{"compound": "gas-phase dissociation GaCl(NMe2)2 → GaCl(NMe2) + NMe2", "method": "PBE0-D3(BJ)//ωB97X-D3(BJ)", "remark": "not checked against measurements", "bond dissociation energy (BDE) at 0 K [eV]": 2.95}
{"compound": "the gas-phase reaction [Al(OiPr)3]2 → 2 Al(OiPr)3", "method": "a collision-limit estimate on ωB97M-V//PBE0-D3(BJ)", "remark": "not checked against measurements", "common logarithm of an upper bound on the high-pressure-limit rate constant in s⁻¹ at 200 °C": -11.6, "common logarithm of an upper bound on the high-pressure-limit rate constant in s⁻¹ at 300 °C": -6.0, "common logarithm of an upper bound on the high-pressure-limit rate constant in s⁻¹ at 400 °C": -2.1}
{"compound": "gas-phase dissociative ionization e⁻ + ZrCp(OH) → ZrCp + OH⁺ + 2 e⁻", "method": "ωB97M-V//ωB97X-D3(BJ)", "remark": "not checked against measurements; a ground state's spin is unsure", "E_th (thermochemical, 0 K) [eV]": 18.65}
{"compound": "a free-standing (101) film of 8 cation layers cut from tetragonal (P42/nmc) HfO2", "system": "indexed on a 3.6 × 3.6 × 5.2 Å cell, bare", "method": "LDA on r²SCAN+rVV10 geometries", "remark": "not checked against measurements", "surface energy σ (mean of both faces) [J/m^2]": 1.47, "energy above the bulk monoclinic (P21/c) polymorph [meV per cation]": 371.3, "total energy of the corresponding bulk phase relative to the bulk m-phase (P21/c) [meV per cation]": 114.6, "size of the vacuum-level shift from one face to the other [eV]": 0.00}
{"compound": "low-density a-InGaZnO4 model with ρ = 4.75 g·cm⁻³", "system": "In atom (bonded to 4 O; 3.67 Å from the defect) at an O vacancy (charge +2; the missing O was bonded to 1 In and 2 Ga; nearest metals Ga at 1.9 Å, Ga at 2.0 Å, In at 2.4 Å, Ga at 3.3 Å and Ga at 3.5 Å)", "method": "DFT-r2SCAN", "remark": "such values missed their lab check, which had only other elements; a learned potential made the glass; the sign means little, as η is near 1", "indium-115 quadrupolar coupling C_Q [MHz]": 358, "quadrupolar asymmetry parameter η_Q": 0.90}
{"compound": "self-diffusion along the (210)[001] Σ5 symmetric tilt grain boundary of fcc Cu", "method": "DFT-PBEsol", "remark": "the same calculation in r2SCAN missed its lab check", "diffusion barrier of the Cu vacancy along [001] [eV]": 0.30, "diffusion barrier of the Cu vacancy along [1-20] [eV]": 0.32, "migration energy of the Cu self-interstitial atom (SIA) in the [001] direction [eV]": 0.50, "migration energy of the Cu self-interstitial atom (SIA) in the [1-20] direction [eV]": 0.76}
{"compound": "H3O⁺-mediated Si–N hydrolysis in the SiN_x cluster model Si(OH)3-NHSiF3 in aqueous acid", "system": "3 additional explicit H₂O, etchant at 1 mol L⁻¹, associative reaction path", "method": "ωB97M-V/SMD//B3LYP-D4", "remark": "this method missed its lab check; probably too high, as the hydronium must stay beside the bond; ωB97M-V's Si-N barriers are far below those from measured etch rates", "gas-phase electronic energy component of the Gibbs free energy of activation at 25 °C [kJ mol⁻¹]": -30.9, "continuum solvation component of the Gibbs free energy barrier at 25 °C [kJ mol⁻¹]": 43.4, "ZPE contribution to ΔG‡ at 25 °C [kJ mol⁻¹]": 12.2, "thermal contribution to the activation enthalpy (excluding zero-point energy) at 25 °C [kJ mol⁻¹]": -2.1, "entropy correction (-TΔS) to the Gibbs activation energy at 25 °C [kJ mol⁻¹]": 58.4}
{"compound": "the gas-phase reaction La(dmamp)3 → La(dmamp)2 + dmamp", "system": "dmamp: 1-dimethylamino-2-methyl-2-propoxo", "method": "a collision-limit estimate on r²SCAN-D4//PBE0-D3(BJ)", "remark": "not checked against measurements; the functionals disagree widely", "common logarithm of an upper bound on the high-pressure-limit rate constant in s⁻¹ at 200 °C": -29.8, "common logarithm of an upper bound on the high-pressure-limit rate constant in s⁻¹ at 300 °C": -20.8, "common logarithm of an upper bound on the high-pressure-limit rate constant in s⁻¹ at 400 °C": -14.5}
{"compound": "Sc-substituted polar orthorhombic Hf0.5Zr0.5O2 with Sc on 6.25% of cation sites and 1.56% of the O sites vacant to compensate it", "system": "(001)-oriented film at 0% biaxial strain, single Hf15Zr15Sc2O63 special quasirandom structure", "method": "r²SCAN+rVV10", "calculated density [g/cm³]": 7.966, "effective phonon frequency of the polar modes [cm^-1]": 309}
{"compound": "the gas-phase dissociative electron attachment e⁻ + CF3CH2OCF2CHF2 → CHF2CF2OCHCF3⁻ + H", "system": "parent molecule: 1,1,2,2-tetrafluoroethyl 2,2,2-trifluoroethyl ether", "method": "ωB97M-V//ωB97X-D3(BJ)", "remark": "not checked against measurements", "E_th (thermochemical, 0 K) [eV]": 2.04}
{"compound": "tin at the Σ9 (114)[1-10] symmetric tilt grain boundary in bcc molybdenum", "system": "1 solute atom per 0.84 nm²", "method": "RPBE", "remark": "only its sign in r2SCAN was checked against measurements", "Rice-Wang ΔW_sep per solute, most favorable free-surface site on either side of the fracture (< 0 embrittling) [eV]": -1.60}
{"compound": "gas-phase dissociative electron attachment e⁻ + Zr(OEt) → Zr⁻ + OEt", "method": "PBE0-D3(BJ)//ωB97X-D3(BJ)", "remark": "not checked against measurements; an atom's spin-orbit lowering may be too small; a structure keeps a stray imaginary mode", "E_th (thermochemical, 0 K) [eV]": 4.09}
{"compound": "C-type Y2O3", "system": "yttrium-site lead (Pb_Y), 8a site, 6-fold coordinated by O, average neighbour distance 2.28 Å, with elemental reservoirs", "method": "rev-vdW-DF2 with HSE06 band edges", "remark": "not checked against measurements", "defect formation enthalpy with the Fermi energy at midgap [eV]": 6.89, "stable charge state q at midgap E_F [e]": -1}
{"compound": "V", "space_group": "No. 229", "system": "carbon at an interstitial site (C_i), most stable position, C coordination: 6 V", "method": "DFT-r2SCAN", "remark": "run without spin, though r2SCAN would give the crystal moments", "shortest C-V interatomic distance [Å]": 1.93, "distance from C to the nearest ideal V lattice site [Å]": 1.49}
{"compound": "a-TiO2 slab with 4.1 surface OH per nm²", "system": "reaction AcOH → OAc* + H* (by O-H scission; AcOH = acetic acid), cell footprint 1.46 nm²", "method": "optB88-vdW//r²SCAN+rVV10", "remark": "r2SCAN+rVV10 missed its lab check on barriers; one patch of a glass that a learned potential made", "ΔE‡ (from the adsorbed state) [eV]": 0.23, "transition-state energy relative to the separated reactants [eV]": -1.05}
{"compound": "In-Ga-Zn oxide (amorphous, 3:1:2 metal atomic ratio)", "system": "O atom (bonded to 2 In and 1 Ga; 3.03 Å from the defect) at an O vacancy holding one H (charge +1; as H on metal; the missing O was bonded to 2 In and 1 Ga; nearest metals Ga at 1.8 Å, In at 2.2 Å, In at 2.4 Å, Ga at 3.4 Å and Zn at 3.5 Å)", "method": "HSE06 on r²SCAN geometries", "remark": "such values missed their lab check; a learned potential made the glass", "¹⁷O NMR quadrupolar coupling parameter C_Q [MHz]": 5.33}